| Crystal | Space group | System | Functional | Remark | Result | experiment |
|---|---|---|---|---|---|---|
| platinum silicide (PtSi) | Pnma | cleavage along the (001) plane, MnP type, b < a < c, cleaved between planes spaced 0.98 Å apart, Si-terminated on both sides, reconstructed 5.61 × 7.22 Å surface cell | r²SCAN+rVV10 on r²SCAN geometries | not checked against measurements; in r2SCAN the structure is unstable, or nearly so, even before it's strained | work of cleavage into two relaxed surfaces with the energetically most favourable structure found at the r2SCAN level 3.38 J/m^2 | - |
| amorphous indium-zinc oxide (1:2 In:Zn) | - | O atom (bonded to 1 In and 3 Zn at 1.95 to 2.27 Å), non-defective cell, melt-quench realization 3 | LAK on r²SCAN geometries | such values missed their lab check; a learned potential made the glass | electric quadrupole coupling constant C_Q of the O-17 nucleus -2.28 MHz | - |
| indium substituting for silicon near the interface of amorphous SiO2 on amorphous InGaZnO4 | - | within a-SiO2, 5.8 Å beyond interface 2, first shell of 4 O | DFT-r2SCAN | one site in one model; involves a charge at which the stack's own anions bond to each other; not converged with the cell's size; the same calculation in HSE06 missed its lab check | Et − Ev (+2/+1), a-InGaZnO4 0.43 eV; Et − Ev (+1/-1), a-InGaZnO4 0.63 eV | - |
| gas-phase oxidative addition of CH4 to Ru(CH2CHCHCH2)(CO)2 to form RuH(CH2CHCHCH2)(CH3)(CO)2 | - | - | r²SCAN-D4//ωB97X-D3(BJ) | the same calculation in ωB97M-V missed its lab check on activation energies | ΔHTS (298 K, singlet, step 1 of 2, vs. separated reactants) 43.1 kJ mol⁻¹ | - |
| vacant N site near the boundary between Al2SiO5 and GaN(0001) | - | 0.8 Å inside GaN from interface 2, Al2SiO5/GaN on the (000-1) N face | DFT-r2SCAN | one site in one model; includes a wider rearrangement of the stack; the same calculation in HSE06 missed its lab check | ε(+3/+1) − E_VBM, GaN 0.18 eV | - |
| near-interface Ge vacancy in SiO2/Si0.75Ge0.25(001) (Si0.75Ge0.25 pseudomorphic to Si) | - | 4.7 angstroms inside the Si0.75Ge0.25 from interface 2, at a site with 1 Ge and 3 Si bonds | DFT-HSE06 | one site in one model | net spin moment of the cell at charge 0 0.00 μB; minimum Si-Ge distance across the vacancy (q = 0) 2.88 Å | - |
| amorphous In-Ga-Zn oxide (In:Ga:Zn = 1:3:6) | - | O atom (bonded to 4 Zn; 2.19 Å from the defect) at an O vacancy with one H 3.6 Å away (charge -1; as H on metal; the missing O was bonded to 4 Zn; the metals nearest to the vacant site are Zn at 1.6 Å, In at 1.6 Å, Zn at 1.9 Å, Zn at 3.3 Å and Zn at 3.5 Å) | LAK on r²SCAN geometries | such values missed their lab check; a learned potential made the glass; metals trap two of the electrons, and in HSE06 such forms are almost never as stable as charge +1 | electric quadrupole coupling constant C_Q of the O-17 nucleus 3.63 MHz | - |
| (0001)-oriented α-Al2O3 with a hydroxylated surface (15.3 bridging OH sites/nm²) | - | band of the symmetric C-H stretch of CH3 bonded to Si (3 modes per cell) at the reacting site before the step O-SiMe3* + ZnEt2 → O-ZnEt* + SiMe3Et (earlier: SiMe3(NMe2) binds at O-H and loses NMe2 as HNMe2), slab model with a cell area of 1.4 nm² | r²SCAN+rVV10 | such values missed their lab check in r2SCAN+rVV10 | intensity-weighted centroid of the harmonic frequencies 2998 1/cm; Morse estimate of the anharmonic vibrational wave number 2870 1/cm; harmonic vibrational frequency upon H-to-D isotopic substitution 2154 1/cm | - |
| cubic diamond (carbon) | - | Ga_C defect, charge +1, spin 1, about C3v symmetry, nucleus: C with 3 C at 1.49 to 1.51 Å and 1 Ga at 1.82 Å, with the most spin, mean of 3 alike | PBEsol on HSE06 geometries | probably depends on the cell's size | ¹³C Fermi contact term a 5.69 MHz; axial component b of the carbon-13 hyperfine tensor (A∥ = a + 2b) 10.1 MHz; integrated spin magnetization in the atom's Voronoi volume 0.172 electrons | - |
| Pd atom dissolved interstitially in amorphous W36Si14N50 | - | relaxation started from the biggest holes in the network, averaged over sites | DFT-r2SCAN | this method missed its lab check; a learned potential made the glass; single hops understate the barrier to diffusion | lowest single-hop migration barrier 0.98 eV | - |
| gaseous Ru(CO)(NH3) | - | name: ammine(carbonyl)ruthenium | binary-encounter-Bethe (BEB) theory on G0W0 levels//ωB97X-D3(BJ) | not checked against measurements | Maxwell-averaged electron ionisation rate coefficient ⟨σv⟩ at Te = 2 eV 2.1e-15 m³/s; Maxwell-averaged electron ionisation rate coefficient ⟨σv⟩ at Te = 3 eV 9.7e-15 m³/s; Maxwell-averaged electron ionisation rate coefficient ⟨σv⟩ at Te = 5 eV 3.9e-14 m³/s; Maxwell-averaged electron ionisation rate coefficient ⟨σv⟩ at Te = 10 eV 1.4e-13 m³/s | - |
| amorphous gallium-zinc oxide (2:1 Ga:Zn) | - | Zn atom (bonded to 4 O at 1.89 to 1.99 Å), non-defective cell, melt-quench realization 6 | r²SCAN with semicore states | such values missed their lab check; a learned potential made the glass | ⁶⁷Zn C_Q 17.7 MHz | - |
| wurtzite Al0.75Sc0.25N with Mg on 8.33% of the cation sites and Zr on 8.33% of the cation sites | - | stress-free, one quasi-random Al28Sc12Zr4Mg4N48 cell, uniform polarization reversal through the layered hexagonal structure | DFT-r2SCAN | the same calculation in r2SCAN+rVV10 missed its lab check; real films switch at far lower fields | intrinsic switching field from the maximum slope of the energy path, forward 10.3 MV/cm; backward-switching intrinsic Ec, from the steepest gradient of the energy–polarization path 9.3 MV/cm | - |
| MgO | Fm-3m | N on O's site next to a vacancy of Mg, charge +1, spin 1, about Cs symmetry, nucleus: Mg with 5 O at 1.94 to 2.16 Å and 1 N at 2.17 Å, 2.17 Å from the atom with the most spin | DFT-HSE06 | - | ²⁵Mg nuclear quadrupole coupling constant 3.66 MHz; ηQ 0.03; integrated spin magnetization in the atom's Voronoi volume 0.025 electrons; local s-channel spin population (PAW-sphere projection) -0.001 electrons; p contribution to the site's PAW-sphere spin magnetisation 0.002 electrons; d contribution to the site's PAW-sphere spin magnetisation 0.004 electrons | - |
| wurtzite gallium nitride | P6_3mc | (Li_Ga–Mn_Ga) defect complex, charge +1, spin 1/2, about Cs symmetry, nucleus: Ga with 4 N at 1.92 to 2.03 Å, 3.2 Å from the atom with the most spin, mean of 2 alike | DD-PBE0 on HSE06 geometries | the ground state is unsure; may not be the lowest state of this charge; may be spin-contaminated | ⁶⁹Ga nuclear quadrupole coupling eQV_zz/h 24.4 MHz; integrated spin magnetization in the atom's Voronoi volume 0.008 electrons | - |
| osmium (Os) | P6_3/mmc | Au_Os defect | optB86b-vdW on r²SCAN geometries | not checked against measurements | dissolution energy of Au, referenced to bulk Au 2.06 eV | - |
| a 3-atom Sn cluster on Rh(111) | - | unreacted with the surface | RPBE | the same calculation in r2SCAN+rVV10 missed its lab check | E_upright/heaped − E_flat 2.07 eV | - |
| pristine GaSb(110) | - | recoil ejection of Ga from the surface, T = 0 K, cell area A = 1.58 nm², outward recoil ⊥ surface, Ga bound to 3 substrate Sb atoms, height −0.77 Å relative to the topmost atom | RPBE on r²SCAN geometries | not checked against measurements | vertical dissociation energy for removing a neutral gallium atom at fixed geometry 4.07 eV | - |
| titanium disilicide (TiSi2) | Cmcm | vacancy-mediated Ag diffusion, Si-site substitution plus Si vacancy, a < c < b cell convention | optB86b-vdW on r²SCAN geometries | the same calculation in r2SCAN missed its lab check | activation energy of diffusion at a fixed vacancy concentration 0.81 eV | - |
| amorphous In-Ga-Zn-O (In:Ga:Zn = 2:1:3) | - | O atom (bonded to 1 In and 3 Zn; to 4 Zn without the defect; 2.99 Å from the defect) at an O vacancy holding one H (charge -1; as H on metal; the missing O was bonded to 1 Ga and 3 Zn; nearest metals Ga at 1.8 Å, Zn at 1.9 Å, Zn at 2.5 Å, Zn at 2.9 Å and Zn at 3.3 Å) | DFT-r2SCAN | not checked against measurements; a learned potential made the glass; it may ionize in a larger cell; metals trap two of the electrons, and in HSE06 such forms are almost never as stable as charge +1; without the cell's charged background, about 0.2 eV higher per unit of positive charge; with the core hole its sign may differ | initial-state chemical shift of the O 1s binding energy from its mean in the defect-free film -0.50 eV; initial-state ΔBE(O 1s) vs. the same atom without the defect -0.29 eV | - |
| rocksalt lead sulfide | - | Cu_i defect | DD-RSH-CAM + a hydrogenic model with r²SCAN's band mass | a lower state may be missing; spin-orbit coupling matters here, and is left out; less sure for a partly filled d or f shell; this method missed its lab check | E(0/1+) - E_VBM 0.59 eV; E_CBM - E(0/1+) 0.00 eV | PbS (Fm-3m): defect level below the conduction band 0.02 eV (for Cu, donor, interstitial, Hall effect) |
| monoclinic gallium oxide | - | (Al_Ga–Zr_Ga) defect complex, charge +1, on the Ga site with 6 O at 1.94 to 2.07 Å, atom: Al with 6 O at 1.86 to 2.03 Å, part of the defect | HSE06 ΔSCF on r²SCAN geometries | such values missed their lab check, which had only other elements | Al 2p XPS chemical shift vs. Al on the Ga site (q = 0) 0.46 eV | - |
| zincblende indium phosphide | - | (V_P–H_i) defect complex, charge 0, C2v symmetry, local vibrational mode: the 3rd highest of 3, a bend or wag of H across its bonds to In and In | PBEsol at r²SCAN's lattice | the cell may be too small; may depend on the cell's size and k-points | vibrational frequency in the harmonic approximation 552 1/cm | - |
| amorphous Ga-Zn oxide (Ga:Zn = 1:1) | - | O atom (bonded to 1 Ga and 2 Zn; 1.69 Å from the defect) at interstitial H (charge +1; as a hydroxyl; nearest metals Zn at 2.2 Å, Zn at 2.5 Å, Ga at 2.7 Å, Zn at 2.7 Å and Ga at 2.8 Å) | HSE06 on r²SCAN geometries | such values missed their lab check; a learned potential made the glass; includes a lasting rearrangement of the glass | electric quadrupole coupling constant C_Q of the O-17 nucleus -4.46 MHz | - |
| otherwise uncovered GaP(110) | - | reaction AsH2* + H* → AsH* + H2(g) (elimination from an adsorbed fragment; the group's H leaves with the other site's H) at two bonded surface atoms (Ga-AsH2 and P-H), computational cell spanning 1.25 nm^2 | r²SCAN+rVV10 | not checked against measurements; a lower path may exist | energy barrier 1.86 eV; backward activation energy from the adsorbed product complex 1.14 eV | - |
| reactant complex (RC) for the ligand-exchange reaction Rh(CH3)Cl2 + Al(CH3)3 → Rh(CH3)2Cl + Al(CH3)2Cl in the gas phase | - | S = 1 | PBE0-D3(BJ)//ωB97X-D3(BJ) | not checked against measurements | 298 K enthalpy referenced to the isolated reactants -61.1 kJ mol⁻¹ | - |
| scission of the Si-N bond of Si(OH)2F-NHSiH3 (a Si3N4 model cluster) by H2PO4⁻ in aqueous solution | - | associative pathway, 3 additional explicit waters, etchant concentration 1 mol/L | ωB97M-V/C-PCM//B3LYP-D4 | this method missed its lab check; ωB97M-V's Si-N barriers are far below those from measured etch rates | Gibbs free energy of activation ΔG‡ at 25 °C for the greatest climb from the reactants or any previously reached minimum 48.1 kJ mol⁻¹; base-10 logarithm of the per-bond Eyring rate in s⁻¹ at 25 °C and an etchant concentration of 1 mol L⁻¹ 4.4 | - |
| freestanding (111)-oriented monoclinic Hf0.5Zr0.5O2 (P21/c) thin film with a thickness of 6 cation layers | - | Hf–Zr plane-alternated film, bare, 1 Sr_Hf and 1 V_O per cell of area 49 Å², dopants in the middle layers | r²SCAN+rVV10 | not checked against measurements | average bond-vector change from doping in the 1-from-surface cation layer, both-face mean 0.05 Å; average bond-vector change from doping in the 2-from-surface cation layer, both-face mean 0.10 Å; average bond-vector change from doping in the 3-from-surface cation layer, both-face mean 0.34 Å | - |
| gas-phase oxidative addition of HI to RuCl2(CO)2 to form RuHCl2I(CO)2 | - | - | ωB97X-D3(BJ) | - | entropy of the singlet transition state for step 1 of 2 relative to the separated reactants at 298 K and 1 bar -133.9 J/(mol K); ZPE(TS) − ΣZPE(separated reactants) for step 1 of 2 on the singlet path 0.1 kJ mol⁻¹ | - |
| CoSi | P213 | interstitial I, most stable site, I takes a site of Si and pushes that atom out, I next to 6 Co and 7 Si, one Si atom moved from its own site to a site of Co, host Co displaced off the lattice sites, I taken from I2 gas | DFT-r2SCAN | not checked against measurements; the small cell strains the interstitial, raising its energy | solution energy E_sol excluding zero-point energy 12.28 eV; solution energy E_sol including zero-point energy 12.31 eV | - |
| the reaction H2O* → OH* + H* on Si-terminated HfSi(210) (axes b < c < a) | - | - | harmonic transition-state theory on RPBE//rev-vdW-DF2 | - | log10 of the forward rate constant in s⁻¹ at 200 °C 7.8; log10 of the forward rate constant in s⁻¹ at 300 °C 8.6; log10 of the forward rate constant in s⁻¹ at 400 °C 9.1; log10 of the site-normalized backward rate constant in s⁻¹ at unit coverages, 300 °C 3.4; log10 of the fraction of gas-phase collisions with the surface that lead to reaction at 300 °C -2.0 | - |
| vapour-phase abstraction Al(CH3CH(CH3)O)(CH3)2 + NH2 → Al(CH3CH(CH2)O)(CH3)2 + NH3 | - | - | r²SCAN-D4//ωB97X-D3(BJ) | - | ΔH_rxn at 298 K -21.6 kJ mol⁻¹ | - |